Relaxed structures from a DFT study of a free-standing 1.19 nm thick (0001) film of Co (P63/mmc); 6 atomic layers, with 9.6 Cl atoms/nm² adsorbed in an ordered layer on the top face

They can include metastable forms, forms that only their symmetry keeps from distorting, and reference structures, such as a clean host or a free molecule. Many lattices were held, and may come from another functional.

A film (1 Cl and 12 Co atoms, net moment 19.5 μB), relaxed in PBEsol:
13
Lattice="3.681 2.1252 0 -1.227 2.1252 0 0 0 24.9" pbc="T T F"
Co 0.022 1.424 7.514
Co 2.474 1.428 7.513
Co 0.016 2.838 9.441
Co 2.469 2.84 9.438
Co 0.007 1.42 11.453
Co 2.459 1.421 11.454
Co 1.231 0.712 13.417
Co 2.452 2.835 13.412
Co -0.007 1.417 15.41
Co 2.45 1.42 15.42
Co 1.216 0.711 17.32
Co 2.466 2.85 17.388
Cl 2.333 1.357 19.201

A film (1 Cl and 12 Co atoms, net moment 19.3 μB), relaxed in PBEsol:
13
Lattice="3.681 2.1252 0 -1.227 2.1252 0 0 0 24.9" pbc="T T F"
Co -0.015 1.41 7.512
Co 2.439 1.41 7.515
Co 1.212 0.702 9.437
Co 2.438 2.827 9.44
Co -0.018 1.408 11.453
Co 2.434 1.408 11.454
Co 1.21 0.701 13.412
Co 2.435 2.825 13.416
Co -0.016 1.41 15.415
Co 2.443 1.412 15.411
Co 1.223 0.708 17.322
Co 2.436 2.825 17.371
Cl 0.142 0.084 19.226

A film (1 Cl and 12 Co atoms, net moment 19.5 μB), relaxed in PBEsol:
13
Lattice="3.681 2.1252 0 -1.227 2.1252 0 0 0 24.9" pbc="T T F"
Co 0.01 1.419 7.522
Co 1.237 3.544 7.522
Co 0.011 2.836 9.448
Co 2.464 2.836 9.449
Co 0.005 1.416 11.465
Co 1.232 3.542 11.466
Co 0.003 2.832 13.422
Co 2.46 2.834 13.424
Co 0.005 1.416 15.434
Co 1.218 3.533 15.425
Co 2.449 2.827 17.319
Co -0.006 2.826 17.385
Cl -0.056 2.798 19.595
